With ωB97M-V/SMD//B3LYP-D4, we obtain for the aqueous cleavage of the Si-N bond of Si(NH2)(OH)2-N(SiH3)2 (a cluster model of silicon nitride) by water (helped by NH3) (3 further explicit waters, etchant at 1 mol/L, associative path) (remark: this method missed its lab check; the change with temperature is unreliable; ωB97M-V's Si-N barriers are far below those from measured etch rates) a ΔG‡ at 80 °C (maximum rise in G from the reactants or any prior minimum) of 81.7 kJ/mol and a log10 of the per-bond transition state theory rate in s⁻¹ at 80 °C in 1 M etchant of 0.8.
With ωB97M-V/SMD//B3LYP-D4, we obtain for Ge–Si bond oxidation by aqueous H2O2/HCl in the GeH(SiH3)(OH)-SiH3 cluster model of SiGe (microsolvated by 3 additional waters, 1 M etchant with its components preassociated, oxidation via a stepwise route) (remark: this method missed its lab check; the change with temperature is unreliable; ωB97M-V's barriers for Ge and SiGe are far above those from measured etch rates) a ΔG‡ at 80 °C (maximum rise in G from the reactants or any prior minimum) of 99.7 kJ/mol and a log10 of the per-bond transition state theory rate in s⁻¹ at 80 °C with 1 M preformed etchant complex of -1.9.
With ωB97M-V/SMD//B3LYP-D4, we obtain for the reaction of HF with the germanium silicate model compound GeF3-OSi(OH)3 to break the Ge–O bond under aqueous conditions (3 additional explicit water molecules, 1 M etchant, associative mechanism) (remark: this method missed its lab check; the change with temperature is unreliable) a ΔG‡ at 80 °C (maximum rise in G from the reactants or any prior minimum) of 42.9 kJ/mol and a log10 of the per-bond transition state theory rate in s⁻¹ at 80 °C in 1 M etchant of 6.5.
Calculations on Si–Si bond scission in SiH3-SiH3 (Si cluster model) by aqueous OH⁻ (6 additional explicit water molecules, 1 M etchant, associative mechanism) with ωB97M-V/SMD//B3LYP-D4 (remark: this method missed its lab check; the change with temperature is unreliable) yield a ΔG‡ at 80 °C (maximum rise in G from the reactants or any prior minimum) of 56.9 kJ/mol and a log10 of the per-bond transition state theory rate in s⁻¹ at 80 °C in 1 M etchant of 4.5.
With ωB97M-V/SMD//B3LYP-D4, we obtain for the aqueous cleavage of the Ge-O bond of GeH(GeH3)2-OH (a cluster model of germanium) by OH⁻ (3 additional explicit water molecules, 1 M etchant, associative mechanism) (remark: this method missed its lab check; the change with temperature is unreliable) a ΔG‡ at 80 °C (maximum rise in G from the reactants or any prior minimum) of 47.0 kJ/mol and a log10 of the per-bond transition state theory rate in s⁻¹ at 80 °C in 1 M etchant of 5.9.
Calculations on acid hydrolysis of the Si–O bond in the SiGe cluster model SiH(GeH3)2-OH by aqueous H3O⁺ (3 additional explicit water molecules, 1 M etchant, associative mechanism) with ωB97M-V/SMD//B3LYP-D4 (remark: this method missed its lab check; the change with temperature is unreliable; probably too high, as the hydronium must stay beside the bond) yield a ΔG‡ at 80 °C (maximum rise in G from the reactants or any prior minimum) of 64.8 kJ/mol, a log10 of the per-bond transition state theory rate in s⁻¹ at 80 °C in 1 M etchant of 3.3, a ΔG‡ at 160 °C (maximum rise in G from the reactants or any prior minimum) of 80.0 kJ/mol and a log10 of the per-bond transition state theory rate in s⁻¹ at 160 °C in 1 M etchant of 3.3.
With ωB97M-V/SMD//B3LYP-D4, we obtain for the aqueous cleavage of the Si-B bond of SiH2(OH)-BH3⁻ (a cluster model of boron-doped silicon) by acid hydrolysis with H3O⁺ (direct mechanism with no adduct intermediate, 3 additional explicit waters, etchant concentration 1 mol/L) (remark: this method missed its lab check; the change with temperature is unreliable; probably too high, as the hydronium must stay beside the bond) a ΔG‡ at 80 °C (maximum rise in G from the reactants or any prior minimum) of 81.4 kJ/mol, a log10 of the per-bond transition state theory rate in s⁻¹ at 80 °C in 1 M etchant of 0.8, a ΔG‡ at 160 °C (maximum rise in G from the reactants or any prior minimum) of 95.3 kJ/mol and a log10 of the per-bond transition state theory rate in s⁻¹ at 160 °C in 1 M etchant of 1.5.
Calculations on the oxidation of Si(OH)3-Si(GeH3)3 (a cluster analogue of SiGe) at its Si-Si linkage by H2O2 in aqueous media (stepwise oxidation mechanism, 3 additional explicit waters, etchant concentration 1 mol/L) with ωB97M-V/SMD//B3LYP-D4 (remark: this method missed its lab check; the change with temperature is unreliable) yield a ΔG‡ at 80 °C (maximum rise in G from the reactants or any prior minimum) of 110.6 kJ/mol and a log10 of the per-bond transition state theory rate in s⁻¹ at 80 °C in 1 M etchant of -3.5.
With ωB97M-V/SMD//B3LYP-D4, we obtain for HF-mediated Y–O bond scission in the Y2O3 model cluster Y(OH)2(H2O)-OY(OH)2(H2O) in water (explicit solvation by 3 further H2O, 1 mol dm⁻³ etchant, mechanism in which the metal first coordinates the new ligand) (remark: this method missed its lab check; the change with temperature is unreliable; the metal has fewer neighbors than in many solids, so may react far more easily than its film; the metal may hold too few waters; ωB97M-V's barriers on metals are below measured ones; forms with a further bridge, which can be much lower, were left out) a ΔG‡ at 80 °C (maximum rise in G from the reactants or any prior minimum) of 46.4 kJ/mol and a log10 of the per-bond transition state theory rate in s⁻¹ at 80 °C in 1 M etchant of 6.0.
Calculations on the aqueous reaction in which water splits the Si-O bond of the Zr-silicate cluster SiF3-OZr(OH)3 (extra explicit H2O: 3, medium: pure water, mechanism: associative) with ωB97M-V/SMD//B3LYP-D4 (remark: this method missed its lab check; the change with temperature is unreliable; the metal has fewer neighbors than in many solids, so may react far more easily than its film; the metal may hold too few waters; forms with a further bridge, which can be much lower, were left out) yield a ΔG‡ at 80 °C (maximum rise in G from the reactants or any prior minimum) of 50.6 kJ/mol, a log10 of the Eyring rate constant per bond (s⁻¹) in pure water at 80 °C of 5.4, a ΔG‡ at 160 °C (maximum rise in G from the reactants or any prior minimum) of 53.5 kJ/mol and a log10 of the Eyring rate constant per bond (s⁻¹) in pure water at 160 °C of 6.5.
With ωB97M-V/SMD//B3LYP-D4, we obtain for the aqueous oxidation of the Si-H bond of Si-H at a corner of a ten-atom cage cut from silicon and capped with H, as on a (111) face (a cluster model of silicon) by peracetic acid with HF (3 further explicit waters, etchant at 1 mol/L, its parts already together, one-step oxidation) (remark: this method missed its lab check; the change with temperature is unreliable) a ΔG‡ at 80 °C (maximum rise in G from the reactants or any prior minimum) of 144.9 kJ/mol and a log10 of the per-bond transition state theory rate in s⁻¹ at 80 °C with 1 M preformed etchant complex of -8.6.
Calculations on Zr-O bond cleavage in Zr(OH)3-OZr(OH)3 by (COOH)2(aq), with Zr(OH)3-OZr(OH)3 as a model cluster for ZrO2 (explicit solvation by 3 further H2O, 1 mol dm⁻³ etchant, mechanism in which the metal first coordinates the new ligand) with ωB97M-V/SMD//B3LYP-D4 (remark: this method missed its lab check; the change with temperature is unreliable; the metal has fewer neighbors than in many solids, so may react far more easily than its film; the metal may hold too few waters; ωB97M-V's barriers on metals are below measured ones; forms with a further bridge, which can be much lower, were left out) yield a free energy of activation ΔG_act (80 °C, max. rise from reactants or any prior minimum, even off-path) of 51.6 kJ/mol and a log10 of the per-bond transition state theory rate in s⁻¹ at 80 °C in 1 M etchant of 5.2.
With ωB97M-V/SMD//B3LYP-D4, we obtain for the Si-Si bond of Si(OH)2-Si on an edge of an H-terminated ten-atom silicon cluster (a (100) surface model), oxidized by H2O2 in the presence of HCl in water (microsolvated by 3 additional waters, 1 M etchant with its components preassociated, oxidation via a stepwise route) (remark: this method missed its lab check; the change with temperature is unreliable) a ΔG‡ at 80 °C (maximum rise in G from the reactants or any prior minimum) of 110.2 kJ/mol and a log10 of the per-bond transition state theory rate in s⁻¹ at 80 °C with 1 M preformed etchant complex of -3.4.
With ωB97M-V/SMD//B3LYP-D4, we obtain for the aqueous cleavage of the Si-P bond of SiH2(OH)-PH2 (a cluster model of phosphorus-doped silicon) by acid hydrolysis with H3O⁺ (direct mechanism with no adduct intermediate, 3 additional explicit waters, etchant concentration 1 mol/L) (remark: this method missed its lab check; the change with temperature is unreliable; probably too high, as the hydronium must stay beside the bond) a ΔG‡ at 80 °C (maximum rise in G from the reactants or any prior minimum) of 90.8 kJ/mol, a log10 of the per-bond transition state theory rate in s⁻¹ at 80 °C in 1 M etchant of -0.6, a ΔG‡ at 160 °C (maximum rise in G from the reactants or any prior minimum) of 105.4 kJ/mol and a log10 of the per-bond transition state theory rate in s⁻¹ at 160 °C in 1 M etchant of 0.2.
Calculations on Ge–Si bond scission in aqueous Ge(SiH3)3-SiH3, a molecular model of SiGe, by H2O with the aid of NH3 (direct mechanism with no adduct intermediate, 3 additional explicit waters, etchant concentration 1 mol/L) with ωB97M-V/SMD//B3LYP-D4 (remark: this method missed its lab check; the change with temperature is unreliable; ωB97M-V's barriers for Ge and SiGe are far above those from measured etch rates) yield a ΔG‡ at 80 °C (maximum rise in G from the reactants or any prior minimum) of 196.8 kJ/mol and a log10 of the per-bond transition state theory rate in s⁻¹ at 80 °C in 1 M etchant of -16.2.
With ωB97M-V/SMD//B3LYP-D4, we obtain for the aqueous cleavage of the Si-O bond of Si(OH)3-OGe(OH)3 (a cluster model of SiGe's oxide) by OH⁻ with N(CH3)4⁺ (explicit solvation by 3 extra waters, 1 molar etchant in preassociated form, associative channel) (remark: this method missed its lab check; the change with temperature is unreliable) a ΔG‡ at 80 °C (maximum rise in G from the reactants or any prior minimum) of 44.3 kJ/mol and a log10 of the per-bond transition state theory rate in s⁻¹ at 80 °C with 1 M preformed etchant complex of 6.3.